First-principles data

A Si dangling bond (backed by two Si and one Ge, a model of the Pb1 centre) near the interface of SiO2 on pseudomorphic Si0.5Ge0.5(001) with the in-plane lattice constant of Si (1.0 Å into the Si0.5Ge0.5 from interface 1, total charge 0, reaction: Si• + H2O → Si-OH + H) was studied in LC-ωPBE + transition-state theory with a kT/h prefactor (remark: one path at one site in one model; the bonds that change differ from those named; the released atom ends up bonded, not free; an end point may not be fully relaxed; the products have a lower arrangement; the end differs between HSE06 and r2SCAN; not checked against measurements), where its log10 of the backward rate constant in s⁻¹, including ZPE correction, at 125 °C equals -2.9 and its log10 of the backward rate constant in s⁻¹, including ZPE correction, at 400 °C equals 3.8.

sphalerite-type Zn0.67Mg0.33O with La occupying 8.33% of the cation sublattice and compensating vacancies occupying 4.17% of it (relaxed lattice parameters and positions (zero stress), one Zn26Mg16La4O48 SQS, no configurational averaging) was studied in r2SCAN (remark: not checked against measurements), where its lattice parameter a equals 4.617 Å.

Within r2SCAN, Be on In's site next to Si on In's site in zinc-blende InP [F-43m] (charge 0, Cs symmetry, local vibrational mode: the 7th highest of 12 found about its light atoms, mostly of atoms other than the defect's Be and Si, in a phonon gap) (remark: its lab check passed, but had no case like this; further local modes may be missing; the cell may be too small) is found to have a vibrational frequency in the harmonic approximation of 271 cm-1.

Pb_Be in wurtzite BeO [P6_3mc, #186] was studied in r2SCAN with HSE06 band edges (remark: spin-orbit coupling matters here, and is left out; an unsure finite-size correction; the host's gap may be too narrow), where its (+2/+1) charge transition level above the VBM equals 2.92 eV and its (+2/+1) charge transition level below the CBM equals 6.65 eV.

Within HSE06, a Ga atom (bonded to 3 N at 1.96 to 2.06 Å and 1 Ga at 2.76 Å; 2.3 Å from the defect's centre; 0.9 Å into the GaN from the interface at the Ga face (0001) of GaN) at an N vacancy with added F (charge 0; 2.2 Å into the GaN from the interface at the Ga face (0001) of GaN) in a stack of epitaxial Al0.25Ga0.75N constrained to the in-plane lattice of its GaN(0001) substrate (remark: one small model of the interface; the alloy is an ordered stand-in) is found to have a gallium partial atomic charge (IAO scheme, ground state) of 0.65 e.

A C atom (in C11H10Co2O5; bonded to O and Co, and to Pt of the surface; one of 3 alike) of the adsorbed product of the step CCTBA → CO* + C11H10Co2O5* (CCTBA dissociates at its Co-C bond) on clean (111) surface of platinum (adsorbed at a surface density of 0.94 × 10¹⁴ per cm²) was studied in RPBE ΔSCF on r2SCAN+rVV10 geometries (remark: not checked against measurements; the program warned about the relaxation's electronic state; the product may have lower forms), where its core-level C 1s binding-energy shift (relative to C bonded to O and Co in gaseous CCTBA, a mean over 6 such atoms, after adding the adsorbate-free surface's work function) equals -1.71 eV.

Within r2SCAN+rVV10//rev-vdW-DF2, the reaction RhCp(CO)2* → Rh(CO)2* + (Cp)* on Rh(111) precovered with 7.6 CO per nm² (supercell area of 1.57 nm²) (remark: the same calculation in rev-vdW-DF2 missed its lab check on clean surfaces' barriers; DFT didn't follow the whole path; the slab's lower magnetic state isn't used; the clean surface's value is doubtful; it binds differently on the clean surface) is found to have a change in transition-state energy from the clean surface, with both energies relative to the gas of 1.18 eV.

an intermediate of the gas-phase ligand exchange GaH(CH3)2 + AlH3 → GaH2(CH3) + AlH2(CH3) (singlet, with both the old and the new bonds) was studied in PW6B95-D3(BJ)//ωB97X-D3(BJ) (remark: not checked against measurements), where its 298 K enthalpy referenced to the isolated reactants equals -103.5 kJ mol⁻¹.

Within r2SCAN+rVV10, a free-standing (100) film of 8 cation layers cut from tetragonal (P42/nmc) Hf0.5Zr0.5O2 (indexed on a 3.6 × 3.6 × 5.2 Å cell, Hf and Zr in alternate planes, with 1 × (O added as a peroxide) on each face per 37 Å² cell) (remark: not checked against measurements; it may have no barrier to the lower form; only metastable) is found to have an average bond length of 2-fold coordinated O at the surface with the higher vacuum level of 1.99 Å, a mean net atomic charge from Bader analysis for oxygen bonded to 2 cations at the surface with the higher vacuum energy level of -1.25 e, an average bond length of 3-fold coordinated O at the surface with the higher vacuum level of 2.12 Å, a mean net atomic charge from Bader analysis for oxygen bonded to 3 cations at the surface with the higher vacuum energy level of -1.30 e, a mean bond length of peroxide O bound to 2 cations (at the face with the higher vacuum level) of 2.20 Å and a mean Bader charge of peroxide O bound to 2 cations (at the face with the higher vacuum level) of -0.68 e.

Within HSE06-D3(BJ)//r2SCAN+rVV10, the reaction Te (adatom) + Sb (top layer) → Te (top layer) + Sb (adatom) (incorporation of an adatom) on clean GaSb(110) (1.58 nm² cell) (remark: not checked against measurements) is found to have a reaction energy for incorporation (negative = exothermic) of -0.27 eV.

Within DD-r2SCAN, the (S_O–V_Ga) defect complex in β-Ga2O3 (mean bond lengths 1.84 Å to the 4 O neighbours of the Ga site and 1.87 Å to the 3 Ga neighbours of the O site, net magnetization 0 μB at charge +1 and 1 μB at charge 0) (remark: one charge is never the lowest (negative U); the same atoms are lower as another defect; a lower electronic state was found; it has rearranged away from the named sites; the host also self-traps holes; such values missed their lab check) is found to have a classical (Franck-Condon) emission energy for radiative hole capture at charge 0 of 1.50 eV.

Within LAK on r2SCAN geometries, an In atom (bonded to 6 O at 2.05 to 2.60 Å) in a-InGaZnO (In:Ga:Zn = 1:3:6) (quenched structure 5, no defects) (remark: such values missed their lab check, which had only other elements; a learned potential made the glass) is found to have a ¹¹⁵In NMR quadrupolar coupling parameter C_Q of -331 MHz.

the gas-phase dissociative ionization e⁻ + LaCl2(NHtBu) → LaCl2 + NHtBu⁺ (rearranged) + 2 e⁻ was studied in PBE0-D3(BJ)//ωB97X-D3(BJ) (remark: not checked against measurements), where its E_th (thermochemical, 0 K) equals 8.82 eV.

Ni on P's site in free-standing monolayer phosphorene was studied in HSE06, where its most stable charge state for E_F at midgap equals 0.00 e, its most positive stable charge state equals 0.00 e and its lowest stable charge state equals -1 e.

Sc(Me-amd)3 adsorbed on Al/Sc-terminated Al3Sc(111) (Me-amd: N,N'-dimethylacetamidinate) was studied in RPBE//rev-vdW-DF2 (remark: the same calculation in rev-vdW-DF2 missed its lab check), where its energy of adsorption (negative = exothermic) equals 0.24 eV.

La5Cu4As4O4Cl2 [I4/mmm] (r2SCAN structure) was studied in r2SCAN+SOC, where its mean Fermi velocity v_F equals 4.97 ×10⁵ m/s.